DFT results

At the r²SCAN level, monoclinic Ba2PoO5 in C2/c shows a distance to the next valence band of 0.00 eV.
At the r2SCAN+rVV10 level, triclinic AuInSe2 in P-1 shows an elastic constant (C24) of -6.4 GPa, an elastic constant (C25) of -4.5 GPa, an elastic constant (C26) of 12.9 GPa, an elastic constant (C34) of 1.3 GPa, an elastic constant (C35) of 3.5 GPa and an elastic constant (C36) of 2.9 GPa.
At the r2SCAN+U shifted to the HSE06 gap level, MgNiO3 in Pnma shows a refractive index at 589 nm (along a) of 4.60, a refractive index at 589 nm (along b) of 3.48 and a refractive index at 589 nm (along c) of 3.76.
According to r²SCAN, monoclinic MgFe3Al9 in C2/m has a nearest neighbours (Fe–Al) of 2.48 Å and a nearest neighbours (Mg–Al) of 3.02 Å.